Relaxed structures from a DFT study of the recoil ejection of HfF5 from the surface of a rearranged form of amorphous HfO2 with F, then modified (added HF: 6.7 per nm²)

They can include metastable forms, forms that only their symmetry keeps from distorting, and reference structures, such as a clean host or a free molecule. Many lattices were held, and may come from another functional. Learned potentials proposed many of the starting structures, and made any amorphous part.

A slab (16 F, 14 H, 28 Hf and 55 O atoms), relaxed in r2SCAN with the first 49 atoms held:
113
Lattice="11.0452 0 0 -0.3012 10.8186 0 0 0 26.9" pbc="T T F"
H 3.936 6.808 2
O 4.147 7.473 2.655
H 0.503 1.544 3.021
H 2.618 3.776 3.006
O 1.034 0.885 3.479
O 1.971 3.436 3.627
H 6.892 8.544 3.691
O 1.544 9.102 3.869
O 9.528 8.735 4.066
Hf 3.057 7.979 4.209
H 4.377 10.627 4.22
O 2.018 6.307 4.3
O 4.565 9.685 4.311
O 6.901 8.257 4.61
Hf -0.088 9.996 4.559
O 10.165 4.413 4.75
Hf 2.333 1.742 4.914
O 4.261 1.958 4.916
Hf 1.026 4.792 4.981
H 6.879 6.044 4.958
O 9.872 0.572 5.287
O 6.962 5.309 5.578
O 7.571 2.533 5.751
Hf 8.725 8.243 5.782
O 1.72 0.124 5.932
Hf 5.617 9.168 6.042
O 1.548 3.061 6.129
Hf 8.717 4.309 6.109
O 3.958 7.954 6.117
Hf 5.618 2.347 6.356
O 9.403 6.454 6.389
O 10.53 9.066 6.431
O 5.564 0.263 6.567
Hf 8.797 1.012 6.78
O 7.66 9.826 6.836
O 0.983 5.385 6.872
O 5.046 4.194 6.951
O 6.887 7.56 6.973
O 9.74 2.813 7.215
Hf 6.206 5.764 7.69
O 1.466 8.172 7.661
Hf 0.733 10.249 7.7
Hf -0.152 6.857 7.828
Hf 0.517 3.438 7.92
O 7.726 4.499 7.956
O 4.279 2.079 8.061
O 6.846 1.814 8.203
Hf 3.387 7.977 8.179
O 5.192 9.052 8.168
O 9.913 0.18 8.261
O 0.939 1.466 8.307
O 4.19 6.137 8.408
O 2.76 10.165 8.53
Hf 5.197 0.3 8.629
O 10.413 5.117 8.736
O 9.427 8.095 8.714
Hf 7.408 8.785 8.766
Hf 4.096 3.921 8.854
O 2.135 3.935 9.127
O 6.928 6.902 9.347
Hf 7.516 3.15 9.507
O 5.929 4.472 9.663
O 6.541 10.491 9.652
O 0.355 9.887 9.751
Hf 10.708 1.081 9.931
O -0.052 3.109 10.147
O 2.922 8.127 10.243
O 8.738 1.606 10.293
O 0.384 7.015 10.257
O 4.296 0.429 10.418
Hf 2.288 10.184 10.597
O 8.151 9.13 10.697
O 3.877 3.026 10.75
O 8.393 4.398 10.816
Hf 10.349 5.153 10.771
Hf 10.057 8.519 10.76
O 1.576 1.131 10.909
F 6.344 2.05 10.948
Hf 1.878 3.133 11.122
Hf 7.211 6.029 11.101
O 9.095 6.723 11.131
Hf 7.807 0.129 11.392
F 5.508 7.382 11.357
O 1.291 5.038 11.492
Hf 2.011 6.946 11.625
F 9.773 10.738 11.587
F 1.196 8.912 11.937
Hf 4.56 1.59 12.066
F 3.625 5.77 12.098
O 5.996 0.027 12.386
F 5.925 5.062 12.435
F 3.022 10.806 12.578
O 0.406 2.682 12.815
F 10.145 4.813 12.838
F 9.971 8.506 12.811
F 2.951 2.534 12.943
F 7.975 1.761 12.973
H 5.448 10.09 12.951
H 10.856 3.432 13.079
F 7.186 6.915 13.052
F 3.28 7.849 13.083
H 7.062 2.087 13.277
Hf 5.081 6.825 13.296
H 8.709 9.291 13.296
O 7.923 9.89 13.331
H 0.142 5.986 13.39
O 0.708 6.801 13.376
F 5.753 2.412 13.465
H 0.086 7.562 13.479
H 0.789 2.259 13.593
H 7.191 9.386 13.736
F 5.552 8.614 13.995
F 4.747 5.915 14.92
